Task: estimate the AM05 result for ordered Al0.75In0.25Sb (space group P-43m, cubic) (remark: doubtful: it includes the strain energy of another functional's geometry).
Answer: energy of mixing ΔE_mix (reference states: InSb and AlSb, both in space group F-43m) 6.382 meV per atom